We ran r²SCAN on NbPd4 (I4/m) and found that its a-axis length is 6.295 angstrom, its unit-cell parameter c is 3.848 angstrom, its mass per unit volume is 11.29 g/cm³ and its average nearest-neighbor distance is 2.754 angstrom.
When Mg6 O7 Zn1 (R-3m, #166) (pressurized to 2 GPa) is calculated with r²SCAN, the a-axis length is 2.964 angstrom, the unit-cell parameter c is 50.80 angstrom, the mass per unit volume is 4.165 g/cm³, the average nearest-neighbor distance is 2.091 angstrom, the smallest first-neighbour distance of oxygen is 2.078 angstrom and the longest O bond length in the first coordination shell is 2.127 angstrom.